We ran PBEsol+D3 on BaAl4 (I4/mmm, no. 139) ((001)-plane biaxial strain: +1.5%) and found that its DOS within ~0.2 eV of EF is 0.295 states/eV per atom, its E(ε) − E(0) is 3.191 meV atom⁻¹ and its mean in-plane stress σ∥ (positive = tensile) is 1.414 GPa. We ran GGA-PBEsol on Mn4AuSn5 (P4/mmm) (remark: doubtful) and found that its DOS within ~0.2 eV of EF is 0.701 states/eV per atom. When In4Al2NAs5 (P3m1) (-2% biaxial strain in the (0001) plane) is calculated with r²SCAN, the E(ε) − E(0) is 8.908 meV atom⁻¹ and the mean in-plane stress σ∥ (positive = tensile) is -2.967 GPa. We ran r²SCAN on Pt4Rh2NiAl7 (C2/m, no. 12) and found that its Pt-site bond distance averaged over the first neighbor shell is 2.754 Å.